When Al on Zr's site next to N on O's site in monoclinic ZrO2 (P21/c) (charge +1, spin 1/2, on the O site with 3 Zr at a mean 2.09 Å, about C1 symmetry, nucleus: Zr with 6 O at 2.03 to 2.30 Å and 1 N at 2.24 Å, 2.24 Å from the atom with the most spin) is calculated with DD-PBE0 on HSE06 geometries (remark: this charge is never the stable one; the isotropic part is numerically unsure by about 3 MHz; the isotropic part lacks core polarization), the ⁹¹Zr isotropic hyperfine coupling constant is 7.49 MHz.

We ran DD-PBE0 on HSE06 geometries on the H(i)–Y(Zr) pair in ordered Hf0.5Zr0.5O2 (Pc) (polar orthorhombic phase, Hf and Zr in alternate (001) planes, charge -1, spin 1/2, about C1 symmetry, nucleus: Zr with 7 O at 2.05 to 2.25 Å, 3.53 Å from the atom with the most spin) (remark: hardly checked against measurements for such a metal; this charge is never the stable one; much of the isotropic part may be the PAW potential's error; the isotropic part is numerically unsure by about 3 MHz; the orbital term is left out, and may be large; the isotropic part lacks core polarization) and found that its ⁹¹Zr isotropic hyperfine coupling constant is -12.1 MHz.

When P(Si) in zircon-type ZrSiO4 (charge 0, spin 1/2, about Cs symmetry, nucleus: Zr with 8 O at 2.19 to 2.33 Å, with the most spin) is calculated with DD-PBE0 on HSE06 geometries (remark: hardly checked against measurements for such a metal; this charge is never the stable one; much of the isotropic part may be the PAW potential's error; the isotropic part is numerically unsure by about 3 MHz; the orbital term is left out, and may be large; the isotropic part lacks core polarization), the ⁹¹Zr isotropic hyperfine coupling constant is 182 MHz.